amorphous SiO2 with 4.1 OH per nm², band of the Si-O stretch of O bonded to Hf and Si (mixed with the symmetric Hf-O stretch of O bonded to Hf and Si; the higher in wavenumber of 2 such; one mode per cell) at the reacting site after the step O-H* + O-HfCl3* → (O)2HfCl2* + HCl (earlier: HfCl4 binds at O-H and loses Cl as HCl), 1.5 nm² cell | PBEsol (remark: not checked against measurements; one small patch, and a learned potential made the glass; the product may have lower forms; rough, from few k-points) | in-plane IR intensity per cell (x + y) 200 km/mol
amorphous InGaZnO4 (cooled at 270 K/ps), O atom (bonded to 1 In, 2 Ga and 1 Zn; to 1 In and 2 Ga without the defect; 2.51 Å from the defect) at interstitial H (charge -1; as H on metal; nearest metals Ga at 1.6 Å, Ga at 2.2 Å, In at 2.2 Å, Ga at 2.8 Å and Zn at 3.0 Å) | r2SCAN (remark: not checked against measurements; a learned potential made the glass; usually not the lowest form at this charge; without the cell's charged background, about 0.2 eV higher per unit of positive charge; with the core hole its sign may differ) | initial-state contribution to the O 1s binding energy shift from the average over O atoms in the defect-free film -0.21 eV | O 1s binding energy shift without final-state effects, relative to the same atom in the absence of the defect -0.24 eV
an isolated pair of neutral Ne and Zn atoms, lowest electronic state found, classical scattering by the repulsive part of the potential, Ne striking Zn at rest, by laboratory energy | scalar-relativistic r2SCAN (remark: not checked against measurements) | nuclear contribution to the stopping cross section at 131 eV 126 eV Å² | nuclear contribution to the stopping cross section at 393 eV 218 eV Å² | nuclear contribution to the stopping cross section at 1309 eV 340 eV Å² | nuclear contribution to the stopping cross section at 3926 eV 468 eV Å²
vapor-phase oxidative addition (OA) step CoCl2 + SiH4 → CoH(SiH3)Cl2 | PW6B95-D3(BJ)//ωB97X-D3(BJ) (remark: the same calculation in ωB97M-V missed its lab check on transition metals' reaction enthalpies; a species has a lower, rearranged form; a species is a high-lying sextet, not what would really form) | ΔrH(298 K) 296.2 kJ mol⁻¹
the reaction Mo(PF3)6(g) + 2 O3(g) → Mo(s) + 6 POF3(g) | ωB97M(2) with measured sublimation enthalpies (remark: the same calculation in ωB97M-V missed its lab check) | reaction enthalpy ΔH at T = 298 K -18.44 eV
reaction Ru(dmpd)* + O* → Ru(CH3C(CH)CHC(CH2)CH3)* + OH* on Ru(0001), dmpd: 2,4-dimethylpentadienyl | harmonic transition-state theory on r2SCAN+rVV10//rev-vdW-DF2 (remark: the same calculation in rev-vdW-DF2 missed its lab check on barriers) | log₁₀(k1/s⁻¹), forward step, per site with θ = 1 for each adsorbed reactant, T = 200 °C -7.5 | log₁₀(k1/s⁻¹), forward step, per site with θ = 1 for each adsorbed reactant, T = 300 °C -3.8 | log₁₀(k1/s⁻¹), forward step, per site with θ = 1 for each adsorbed reactant, T = 400 °C -1.1 | log10 of the reverse reaction rate per site in s⁻¹ at unit coverages and 300 °C -0.4
Ge, C_{Ge}-Si_{Ge} associate, at the measured lattice, charge 0, atom: Si with 1 C at 1.98 Å and 3 Ge at 2.46 Å, part of the defect | r2SCAN | ground-state Bader charge of Si 0.89 e
Ir(CH2CHCH2)(CO)3* dissociation into Ir(CO)3* and CH2CHCH2* on Ir(211) | harmonic transition-state theory on optB88-vdW//rev-vdW-DF2 (remark: the same calculation in rev-vdW-DF2 missed its lab check on barriers; it probably has a faster way to split) | decadic logarithm of the forward rate coefficient in s⁻¹ at 200 °C 10.6 | decadic logarithm of the forward rate coefficient in s⁻¹ at 300 °C 11.0 | decadic logarithm of the forward rate coefficient in s⁻¹ at 400 °C 11.4 | log10 of the reverse reaction rate per site in s⁻¹ at unit coverages and 300 °C -11.5 | log10 γ at 300 °C, γ = reaction probability per gas-surface collision 0.0
Au2YSi2 [I4/mmm] | RPBE | a 4.3091 Å | length of lattice vector c 10.2874 Å; vs observed: a = 4.23, c = 10.18 Å (ThCr2Si2 type, X-ray powder diffraction)
surface reaction CNH_ads → CN_ads + H_ads on RhAl(110), Al/Rh termination | harmonic transition-state theory on rev-vdW-DF2 (remark: this method missed its lab check on barriers) | decadic logarithm of the forward rate coefficient in s⁻¹ at 200 °C 4.0 | decadic logarithm of the forward rate coefficient in s⁻¹ at 300 °C 5.5 | decadic logarithm of the forward rate coefficient in s⁻¹ at 400 °C 6.6 | log10 of the reverse reaction rate per site in s⁻¹ at unit coverages and 300 °C 4.6
β-Si3N4(0001) with 6.0 OH and 6.0 NH per nm², carrying the product of Ru(dmbd)(CO)3 → Ru(dmbd)(CO)2* + CO, reaction Ru(dmbd)(CO)2* + H2 → Ru(dmbd)(CO)(H2)* + CO, 1.50 nm² cell | HSE06-D3(BJ)//r2SCAN+rVV10 (remark: not checked against measurements; the reference surface relaxed to a lower form; the slab has a lower form) | apparent barrier (transition state vs. separated reactants) 1.51 eV | largest on-path barrier, referenced to a local minimum along the path 1.78 eV | energy change of reaction from isolated reactants to adsorbed products 1.20 eV | reaction energy including product desorption, relative to the separated reactants 1.27 eV | reaction energy for desorption of the gaseous product 0.07 eV
non-crystalline In–Ga–Zn oxide with [In]:[Ga]:[Zn] = 1:4:1, Ga atom (bonded to 4 O; 3.51 Å from the defect) at interstitial H (charge +1; as a hydroxyl; nearest metals Ga at 2.5 Å, Zn at 2.5 Å, In at 3.0 Å, Ga at 3.4 Å and In at 3.4 Å) | r2SCAN (remark: not checked against measurements; a learned potential made the glass; without the cell's charged background, about 0.2 eV higher per unit of positive charge; with the core hole its sign may differ) | initial-state contribution to the Ga 1s binding energy shift from the average over Ga atoms in the defect-free film -0.30 eV | Ga 1s binding energy shift without final-state effects, relative to the same atom in the absence of the defect 0.01 eV
gas-phase reaction Si(CH3)3(N(CH3)2) + SiH(OSiH3)3 → Si(CH3)3(Si(OSiH3)3) + HN(CH3)2, second reactant: a molecular model of a hydride; surface modeled: silica | transition-state theory with Eckart tunneling on PBE0-D3(BJ)//ωB97X-D3(BJ) (remark: not checked against measurements) | log₁₀ of the rate coefficient in cm³ molecule⁻¹ s⁻¹ at 100 °C in the high-pressure limit -40.9 | log₁₀ of the rate coefficient in cm³ molecule⁻¹ s⁻¹ at 200 °C in the high-pressure limit -35.7 | log₁₀ of the rate coefficient in cm³ molecule⁻¹ s⁻¹ at 300 °C in the high-pressure limit -32.3 | log₁₀ of the rate coefficient in cm³ molecule⁻¹ s⁻¹ at 400 °C in the high-pressure limit -29.9
Ga2O3 with an amorphous structure, O atom (bonded to 3 Ga; 3.59 Å from the defect) at an O vacancy (charge +2; the missing O was bonded to 3 Ga; nearest metals Ga at 1.8 Å, Ga at 2.2 Å, Ga at 2.4 Å, Ga at 2.4 Å and Ga at 3.2 Å) | r2SCAN (remark: such values missed their lab check; a learned potential made the glass; includes a lasting rearrangement of the glass) | nuclear quadrupole coupling constant C_Q of ¹⁷O 6.11 MHz | asymmetry parameter of the nuclear quadrupole interaction 0.43
beta-ZrSi, (001) top surface, current along [100], single crystal with fully diffuse surfaces | r2SCAN + a Boltzmann size-effect model (remark: not checked against measurements; its bulk resistivity comes from a calculation that missed its lab check) | thin-film resistivity at 295 K and 5 nm thickness 49.8 uOhm cm | thin-film resistivity at 295 K and 10 nm thickness 32.8 uOhm cm | thin-film resistivity at 295 K and 20 nm thickness 23.6 uOhm cm
amorphous HfO2, one Kr atom, at one cell's bottleneck, in a ring of 6 Hf and 6 O atoms, centred 0.78 Å from the nearest atom of the undisturbed glass, closest contact Kr to O 2.44 Å, at the transition state | r2SCAN+rVV10 (remark: a learned potential made the glass; bonds of the glass change; a lower path may be missing) | maximum guest harmonic frequency in the frozen-host approximation 290 1/cm | 2nd highest harmonic normal-mode frequency of the gas species with the glass network fixed 130 1/cm